Task: estimate the r2SCAN result for the F–vacancy complex (F_O–V_O) in cassiterite (O2Sn).
Answer: transition level ε(3+/+) measured from the VBM 1.04 eV

Q: What does HSE06 give for interstitial O in Mg2HfO4 [C2/m]?
A: The transition level ε(+/0) measured from the VBM is 1.13 eV, the donor ionization energy (+/0) is 4.35 eV, the transition level ε(0/2-) measured from the VBM is 2.54 eV and the transition level ε(0/2-) measured down from the CBM is 2.95 eV.

Task: estimate the HSE06 result for a S vacancy in KNdS2 [No. 166] (remark: further charges may be stable; 4f levels left out).
Answer: transition level ε(2+/+) measured from the VBM 2.10 eV, transition level ε(2+/+) measured down from the CBM 1.03 eV, transition level ε(+/0) measured from the VBM 2.98 eV and donor ionization energy (+/0) 0.15 eV

Task: estimate the r2SCAN+rVV10 with HSE06 band edges result for S replacing O in C2H5NaO6P2Zn [No. 14] (Wyckoff position 4e at (0.43, 0.08, 0.14)).
Answer: transition level ε(+/0) measured from the VBM 0.85 eV and donor ionization energy (+/0) 5.73 eV